Calculated properties

The recoil ejection of Al from the surface of initially clean Al(100) with 12.6 F atoms added per nm² (kick along the outward normal to the Al atom, which has 6 Al-F and 2 Al-Al bonds to the surface and lies 1.16 Å below the highest atom, 1.27 nm² cell at 0 K, one trajectory after a recoil of 13.11 eV) was studied in r²SCAN molecular dynamics, where its Al rise (t = 62.16 fs) equals 3.56 Å, its Al rise (t = 73.31 fs) equals 4.01 Å, its Al rise (t = 89.49 fs) equals 4.54 Å, its Al rise (t = 108.47 fs) equals 5.03 Å and its Al rise (t = 131.36 fs) equals 5.55 Å.